Relaxed structures from a DFT study of interstitial Pd at the 30° Shockley partial in Si (Fd-3m)

They can include metastable forms and reference structures, such as a clean host or a free molecule. Learned potentials proposed many of the starting structures, and made any amorphous part.

The defect in the dipole's cell (PdSi576), relaxed in r2SCAN:
577
Lattice="20.5541 -18.8822 0.9265 19.5229 18.8822 -0.7957 0 0 15.3992" pbc="T T T"
Si 11.993 9.029 -0.319
Si 27.568 9.823 -0.264
Si 16.501 5.888 -0.151
Si 25.384 6.67 -0.172
Si 25.363 9.019 -0.183
Si 14.233 9.809 -0.204
Si 14.258 12.176 -0.184
Si 16.552 3.532 -0.084
Si 23.227 3.53 -0.068
Si 23.174 5.882 -0.123
Si 18.726 6.668 -0.122
Si 18.707 9.024 -0.139
Si 20.931 9.806 -0.134
Si 20.939 12.163 -0.107
Si 23.158 12.949 -0.132
Si 16.499 12.955 -0.118
Si 23.192 15.305 -0.067
Si 21.02 2.74 -0.044
Si 16.556 15.316 -0.047
Si 18.799 16.108 -0.02
Si 12.379 -0.411 0.14
Si 18.915 -0.397 0.083
Si 14.551 0.389 0.068
Si 21.119 0.387 0.065
Si 12.422 -2.778 0.265
Si 25.758 -2.747 0.256
Si 28.086 -6.664 0.405
Si 10.288 -6.034 0.434
Si 10.283 -3.726 0.435
Si 30.32 -5.842 0.507
Si 30.325 -3.452 0.451
Si 8.049 -6.727 0.555
Si 5.876 -2.774 0.67
Si 32.597 -2.736 0.819
Si 5.95 -0.393 0.847
Si 3.785 0.409 0.938
Si 39.546 -0.406 1.061
Si 37.354 0.401 1.111
Si 32.771 -0.404 1.245
Si 4.064 2.764 1.161
Si 6.332 3.529 1.242
Si 6.377 5.894 1.318
Si 33.126 3.63 1.425
Si 33.14 5.963 1.48
Si 8.626 6.647 1.518
Si 28.705 6.713 1.61
Si 28.69 9.053 1.631
Si 10.876 9.839 1.579
Si 9.185 -0.624 1.716
Si 10.95 2.694 1.68
Si 30.927 2.866 1.656
Si 13.137 5.879 1.68
Si 26.507 5.896 1.741
Si 15.358 9.03 1.735
Si 13.174 3.516 1.762
Si 26.548 3.543 1.796
Si 19.844 5.881 1.812
Si 15.368 6.668 1.758
Si 22.061 6.664 1.803
Si 22.039 9.017 1.788
Si 17.59 9.81 1.782
Si 24.255 9.799 1.751
Si 24.254 12.148 1.775
Si 17.606 12.17 1.809
Si 19.836 12.954 1.827
Si 24.477 0.39 1.948
Si 17.681 2.744 1.864
Si 24.35 2.744 1.857
Si 19.898 3.526 1.87
Si 19.885 15.311 1.897
Si 22.111 16.106 1.881
Si 15.597 -0.399 2.042
Si 22.272 -0.4 1.982
Si 28.788 -0.388 1.977
Si 11.245 0.368 2.036
Si 17.802 0.391 2.005
Si 17.967 -16.112 2.091
Si 20.192 -15.318 2.076
Si 20.241 -12.961 2.148
Si 20.179 -3.534 2.114
Si 15.725 -2.753 2.128
Si 22.396 -2.753 2.12
Si 22.47 -12.179 2.166
Si 15.829 -12.148 2.201
Si 15.825 -9.801 2.228
Si 22.486 -9.819 2.196
Si 18.041 -9.021 2.191
Si 24.719 -9.042 2.244
Si 18.017 -6.669 2.179
Si 24.706 -6.681 2.223
Si 13.571 -5.904 2.242
Si 20.234 -5.888 2.17
Si 13.527 -3.552 2.192
Si 26.897 -3.533 2.223
Si 11.389 -9.064 2.347
Si 26.936 -5.895 2.302
Si 9.169 -2.884 2.327
Si 29.118 -2.711 2.306
Si 30.849 0.587 2.279
Si 29.201 -9.853 2.402
Si 11.375 -6.726 2.37
Si 31.449 -6.661 2.464
Si 6.943 -5.957 2.499
Si 6.961 -3.619 2.545
Si 33.699 -5.908 2.658
Si 33.744 -3.544 2.731
Si 7.255 0.365 2.696
Si 36.008 -2.769 2.81
Si 2.714 -0.407 2.856
Si 0.522 0.399 2.905
Si 36.26 -0.41 3.019
Si 34.09 0.401 3.086
Si 7.478 2.705 3.15
Si 34.198 2.777 3.298
Si 32.028 6.721 3.424
Si 9.748 3.433 3.536
Si 29.792 3.71 3.545
Si 9.753 5.824 3.477
Si 29.79 6.02 3.546
Si 11.993 9.029 3.533
Si 11.989 6.648 3.578
Si 14.232 9.813 3.648
Si 27.583 9.808 3.585
Si 14.319 2.736 3.729
Si 27.652 2.765 3.722
Si 16.496 5.883 3.7
Si 23.184 5.882 3.725
Si 18.722 6.665 3.728
Si 25.395 6.674 3.674
Si 18.707 9.023 3.71
Si 25.369 9.023 3.666
Si 20.931 9.807 3.715
Si 14.252 12.182 3.671
Si 20.945 12.165 3.741
Si 16.494 12.956 3.736
Si 23.168 12.95 3.715
Si 21.028 2.742 3.804
Si 16.545 3.526 3.768
Si 23.236 3.528 3.78
Si 16.545 15.317 3.811
Si 23.214 15.308 3.777
Si 18.785 16.107 3.835
Si 18.956 -0.395 3.921
Si 25.51 -0.402 3.929
Si 14.439 0.386 3.949
Si 21.16 0.389 3.904
Si 27.677 0.398 3.873
Si 21.277 -16.115 3.993
Si 16.885 -15.311 4.039
Si 23.519 -15.322 4.019
Si 19.057 -2.749 4.028
Si 12.226 -0.428 4.046
Si 16.919 -12.955 4.108
Si 23.576 -12.962 4.094
Si 19.138 -12.17 4.082
Si 19.146 -9.814 4.113
Si 21.37 -9.033 4.118
Si 21.349 -6.677 4.104
Si 16.903 -5.89 4.105
Si 23.575 -5.899 4.133
Si 16.849 -3.538 4.053
Si 23.523 -3.543 4.069
Si 12.415 -2.774 4.122
Si 25.742 -2.749 4.111
Si 25.818 -12.188 4.16
Si 12.508 -9.831 4.244
Si 25.844 -9.821 4.183
Si 14.714 -9.026 4.163
Si 14.693 -6.678 4.155
Si 28.084 -9.041 4.3
Si 28.091 -6.661 4.253
Si 10.244 -5.914 4.292
Si 10.224 -3.553 4.299
Si 30.34 -3.453 4.29
Si 8.046 -6.727 4.406
Si 30.329 -5.841 4.351
Si 5.918 -2.793 4.512
Si 32.626 -2.734 4.649
Si 6.131 -0.431 4.634
Si 3.924 0.391 4.74
Si 30.926 0.607 4.747
Si 39.48 -0.405 4.946
Si 32.983 -0.402 5.001
Si 37.283 0.399 5.006
Si 4.085 2.755 5
Si 6.347 3.519 5.075
Si 33.132 3.616 5.248
Si 6.386 5.888 5.159
Si 33.14 5.953 5.322
Si 30.934 2.862 5.379
Si 8.632 6.646 5.363
Si 10.875 9.842 5.429
Si 10.922 2.68 5.545
Si 13.128 5.869 5.534
Si 28.699 6.72 5.509
Si 28.689 9.057 5.506
Si 13.159 3.501 5.616
Si 26.543 3.546 5.646
Si 26.501 5.899 5.599
Si 15.362 6.66 5.608
Si 22.064 6.663 5.649
Si 15.357 9.023 5.583
Si 22.038 9.016 5.636
Si 17.59 9.805 5.631
Si 24.254 9.796 5.601
Si 24.25 12.145 5.629
Si 28.981 -0.362 5.718
Si 17.686 2.745 5.71
Si 24.345 2.744 5.716
Si 19.902 3.527 5.718
Si 19.847 5.882 5.659
Si 17.61 12.165 5.655
Si 19.84 12.952 5.673
Si 19.893 15.31 5.739
Si 22.122 16.107 5.721
Si 15.632 -0.4 5.847
Si 17.829 0.393 5.827
Si 24.435 0.391 5.847
Si 17.953 -16.115 5.95
Si 20.182 -15.318 5.931
Si 22.241 -0.402 5.864
Si 20.236 -12.96 6.001
Si 15.827 -12.153 6.047
Si 22.466 -12.174 6.019
Si 22.487 -9.814 6.047
Si 18.039 -9.024 6.043
Si 18.013 -6.672 6.033
Si 20.23 -5.891 6.023
Si 13.534 -3.555 6.04
Si 20.174 -3.537 5.967
Si 15.731 -2.753 5.97
Si 22.39 -2.755 5.975
Si 11.088 0.348 5.987
Si 15.823 -9.804 6.078
Si 24.721 -9.035 6.095
Si 24.714 -6.672 6.072
Si 13.576 -5.907 6.084
Si 26.948 -5.881 6.148
Si 26.916 -3.514 6.068
Si 29.152 -2.695 6.141
Si 11.388 -9.065 6.174
Si 11.379 -6.729 6.172
Si 29.202 -9.854 6.251
Si 31.445 -6.657 6.317
Si 9.143 -2.873 6.305
Si 6.937 -5.961 6.354
Si 6.943 -3.624 6.424
Si 33.691 -5.898 6.515
Si 33.73 -3.529 6.594
Si 2.775 -0.405 6.65
Si 7.089 0.394 6.649
Si 35.993 -2.764 6.671
Si 0.581 0.399 6.71
Si 36.152 -0.399 6.924
Si 9.14 -0.621 6.96
Si 33.945 0.424 7.015
Si 7.448 2.724 7.02
Si 34.159 2.785 7.156
Si 9.746 5.83 7.331
Si 32.031 6.719 7.27
Si 9.732 3.442 7.392
Si 29.85 3.546 7.387
Si 29.832 5.906 7.389
Si 11.985 6.649 7.428
Si 11.993 9.029 7.381
Si 27.569 9.822 7.437
Si 16.501 5.888 7.548
Si 25.385 6.67 7.528
Si 25.364 9.019 7.517
Si 14.234 9.809 7.494
Si 14.26 12.176 7.513
Si 14.332 2.736 7.574
Si 27.661 2.764 7.566
Si 16.552 3.532 7.615
Si 23.23 3.53 7.634
Si 23.175 5.882 7.578
Si 18.727 6.668 7.577
Si 18.707 9.025 7.561
Si 20.931 9.807 7.565
Si 20.939 12.164 7.593
Si 23.158 12.949 7.567
Si 16.501 12.953 7.58
Si 23.192 15.305 7.632
Si 25.634 -0.397 7.742
Si 27.846 0.419 7.656
Si 21.021 2.74 7.657
Si 16.559 15.312 7.652
Si 18.802 16.107 7.678
Si 21.291 -16.115 7.834
Si 12.379 -0.411 7.839
Si 18.914 -0.397 7.785
Si 14.551 0.389 7.768
Si 21.119 0.387 7.769
Si 16.863 -15.316 7.894
Si 23.531 -15.324 7.858
Si 23.582 -12.964 7.937
Si 19.132 -12.173 7.934
Si 16.84 -3.536 7.905
Si 23.532 -3.536 7.916
Si 19.049 -2.75 7.881
Si 16.91 -12.958 7.96
Si 25.825 -12.194 8.004
Si 19.146 -9.815 7.963
Si 25.846 -9.824 8.03
Si 14.708 -9.031 8.013
Si 21.37 -9.032 7.968
Si 14.682 -6.681 8.008
Si 21.355 -6.674 7.953
Si 16.893 -5.89 7.957
Si 23.581 -5.894 7.981
Si 12.422 -2.778 7.965
Si 25.758 -2.747 7.957
Si 12.494 -9.817 8.093
Si 28.084 -9.041 8.148
Si 28.088 -6.66 8.104
Si 10.287 -6.034 8.134
Si 10.283 -3.725 8.135
Si 30.328 -3.445 8.147
Si 30.323 -5.837 8.204
Si 8.049 -6.728 8.256
Si 5.876 -2.774 8.369
Si 32.6 -2.719 8.52
Si 5.948 -0.393 8.546
Si 3.783 0.409 8.636
Si 39.556 -0.408 8.757
Si 37.368 0.399 8.806
Si 4.064 2.763 8.859
Si 6.333 3.529 8.941
Si 32.817 -0.375 8.951
Si 6.377 5.894 9.017
Si 33.119 3.611 9.126
Si 33.135 5.95 9.176
Si 8.627 6.647 9.217
Si 28.705 6.712 9.315
Si 28.691 9.052 9.334
Si 10.876 9.84 9.278
Si 9.184 -0.624 9.415
Si 10.95 2.694 9.379
Si 30.912 2.873 9.36
Si 13.137 5.88 9.38
Si 26.508 5.896 9.442
Si 15.358 9.029 9.434
Si 13.174 3.516 9.461
Si 26.554 3.543 9.498
Si 19.844 5.881 9.512
Si 15.368 6.667 9.457
Si 22.061 6.664 9.502
Si 22.038 9.017 9.488
Si 17.59 9.81 9.482
Si 24.254 9.799 9.451
Si 24.254 12.148 9.474
Si 17.606 12.17 9.51
Si 19.836 12.954 9.527
Si 17.68 2.744 9.563
Si 24.355 2.744 9.559
Si 19.898 3.527 9.57
Si 19.885 15.311 9.598
Si 22.111 16.107 9.581
Si 15.595 -0.399 9.742
Si 22.278 -0.4 9.684
Si 28.831 -0.379 9.667
Si 11.244 0.368 9.736
Si 17.8 0.392 9.706
Si 24.485 0.39 9.652
Si 17.969 -16.114 9.788
Si 20.193 -15.318 9.772
Si 20.242 -12.961 9.847
Si 20.179 -3.534 9.814
Si 15.725 -2.753 9.828
Si 22.397 -2.753 9.821
Si 15.824 -12.155 9.901
Si 22.471 -12.178 9.865
Si 15.823 -9.806 9.927
Si 22.488 -9.818 9.895
Si 18.039 -9.024 9.89
Si 24.72 -9.04 9.943
Si 18.016 -6.671 9.878
Si 24.709 -6.678 9.923
Si 13.57 -5.904 9.941
Si 20.234 -5.889 9.869
Si 13.527 -3.551 9.891
Si 26.903 -3.527 9.922
Si 30.895 0.611 9.946
Si 11.388 -9.062 10.047
Si 26.941 -5.89 10.002
Si 9.168 -2.883 10.026
Si 29.127 -2.707 10.005
Si 29.201 -9.852 10.102
Si 11.375 -6.725 10.069
Si 31.451 -6.659 10.163
Si 6.942 -5.957 10.199
Si 6.96 -3.618 10.245
Si 33.701 -5.909 10.355
Si 33.748 -3.546 10.426
Si 7.253 0.365 10.395
Si 36.014 -2.773 10.509
Si 2.714 -0.406 10.557
Si 0.523 0.399 10.607
Si 36.299 -0.417 10.721
Si 34.14 0.388 10.781
Si 7.477 2.706 10.849
Si 34.21 2.767 10.994
Si 32.03 6.721 11.12
Si 9.747 3.433 11.235
Si 9.753 5.824 11.176
Si 11.993 9.029 11.232
Si 29.8 3.703 11.263
Si 29.795 6.015 11.25
Si 11.988 6.649 11.277
Si 14.232 9.812 11.347
Si 27.583 9.81 11.285
Si 14.318 2.736 11.428
Si 27.658 2.767 11.428
Si 16.495 5.884 11.399
Si 23.184 5.882 11.425
Si 18.722 6.666 11.428
Si 25.395 6.674 11.374
Si 18.706 9.023 11.41
Si 25.369 9.024 11.365
Si 20.931 9.808 11.415
Si 14.253 12.18 11.369
Si 20.944 12.165 11.441
Si 16.494 12.956 11.438
Si 23.167 12.951 11.415
Si 21.028 2.742 11.503
Si 16.544 3.526 11.467
Si 23.236 3.528 11.479
Si 16.545 15.317 11.514
Si 23.214 15.309 11.478
Si 18.785 16.108 11.536
Si 18.956 -0.395 11.62
Si 25.537 -0.397 11.627
Si 14.438 0.387 11.649
Si 21.16 0.389 11.602
Si 27.714 0.403 11.574
Si 21.278 -16.115 11.691
Si 16.891 -15.311 11.736
Si 23.519 -15.321 11.718
Si 19.057 -2.749 11.728
Si 12.225 -0.428 11.746
Si 16.922 -12.954 11.806
Si 23.577 -12.962 11.793
Si 19.141 -12.169 11.781
Si 19.147 -9.813 11.812
Si 21.371 -9.031 11.817
Si 21.352 -6.675 11.803
Si 16.903 -5.89 11.804
Si 23.577 -5.897 11.832
Si 16.849 -3.538 11.752
Si 23.527 -3.54 11.768
Si 12.415 -2.774 11.822
Si 25.748 -2.746 11.811
Si 25.819 -12.187 11.859
Si 12.509 -9.831 11.941
Si 25.844 -9.82 11.882
Si 14.714 -9.026 11.862
Si 14.693 -6.678 11.854
Si 28.085 -9.04 11.999
Si 28.093 -6.66 11.952
Si 10.244 -5.913 11.991
Si 10.224 -3.553 11.998
Si 30.345 -3.452 11.99
Si 8.046 -6.726 12.106
Si 30.331 -5.841 12.05
Si 5.917 -2.793 12.212
Si 32.634 -2.745 12.346
Si 6.13 -0.43 12.334
Si 3.922 0.391 12.442
Si 30.967 0.592 12.431
Si 33.028 -0.419 12.676
Si 39.485 -0.406 12.652
Si 37.29 0.399 12.717
Si 4.083 2.755 12.699
Si 6.346 3.519 12.775
Si 33.159 3.629 12.942
Si 6.386 5.887 12.859
Si 33.149 5.962 13.017
Si 30.973 2.855 13.094
Si 8.631 6.645 13.063
Si 10.875 9.841 13.129
Si 10.922 2.68 13.244
Si 13.127 5.869 13.233
Si 28.7 6.72 13.208
Si 28.69 9.058 13.205
Si 13.159 3.501 13.316
Si 26.542 3.548 13.347
Si 26.502 5.9 13.298
Si 15.362 6.66 13.308
Si 22.063 6.663 13.348
Si 15.356 9.023 13.283
Si 22.038 9.016 13.336
Si 17.589 9.806 13.331
Si 24.253 9.797 13.3
Si 24.249 12.145 13.329
Si 29.021 -0.357 13.438
Si 17.685 2.745 13.409
Si 24.345 2.745 13.415
Si 19.901 3.528 13.416
Si 19.846 5.882 13.358
Si 17.61 12.166 13.356
Si 19.84 12.952 13.374
Si 19.892 15.31 13.44
Si 22.121 16.107 13.421
Si 15.632 -0.4 13.546
Si 17.828 0.393 13.525
Si 24.442 0.391 13.54
Si 17.959 -16.113 13.648
Si 20.186 -15.317 13.63
Si 22.246 -0.402 13.559
Si 20.238 -12.959 13.7
Si 22.467 -12.173 13.718
Si 15.834 -12.147 13.745
Si 22.488 -9.813 13.746
Si 18.042 -9.021 13.742
Si 18.015 -6.669 13.732
Si 20.232 -5.889 13.722
Si 13.534 -3.555 13.74
Si 20.176 -3.535 13.666
Si 15.731 -2.753 13.669
Si 22.392 -2.754 13.673
Si 11.089 0.348 13.686
Si 15.827 -9.8 13.777
Si 24.722 -9.033 13.795
Si 24.716 -6.669 13.772
Si 13.576 -5.907 13.783
Si 26.951 -5.879 13.848
Si 26.922 -3.51 13.768
Si 29.162 -2.694 13.845
Si 11.389 -9.065 13.872
Si 11.379 -6.729 13.87
Si 29.202 -9.854 13.951
Si 31.444 -6.658 14.018
Si 9.143 -2.873 14.004
Si 6.936 -5.96 14.054
Si 6.942 -3.623 14.124
Si 33.692 -5.903 14.214
Si 33.731 -3.537 14.292
Si 7.09 0.394 14.349
Si 35.989 -2.759 14.372
Si 2.774 -0.405 14.353
Si 0.581 0.399 14.416
Si 36.138 -0.393 14.63
Si 9.14 -0.621 14.66
Si 33.92 0.447 14.698
Si 7.448 2.724 14.72
Si 34.178 2.803 14.855
Si 9.746 5.83 15.03
Si 32.037 6.721 14.968
Si 9.732 3.441 15.092
Si 29.854 3.539 15.09
Si 29.84 5.908 15.086
Si 11.984 6.649 15.128
Pd 31.391 1.035 15.171
Si 14.332 2.736 15.274
Si 27.66 2.765 15.265
Si 25.631 -0.396 15.438
Si 27.844 0.419 15.358
Si 21.29 -16.115 15.535
Si 16.878 -15.303 15.593
Si 23.53 -15.324 15.559
Si 23.581 -12.964 15.637
Si 19.138 -12.167 15.634
Si 16.841 -3.536 15.604
Si 23.532 -3.535 15.615
Si 19.049 -2.75 15.579
Si 16.917 -12.948 15.659
Si 25.824 -12.195 15.704
Si 19.149 -9.811 15.662
Si 25.845 -9.826 15.73
Si 14.71 -9.029 15.713
Si 21.373 -9.029 15.668
Si 14.683 -6.68 15.707
Si 21.356 -6.672 15.652
Si 16.894 -5.889 15.656
Si 23.582 -5.893 15.681
Si 12.496 -9.815 15.792
Si 28.083 -9.044 15.848
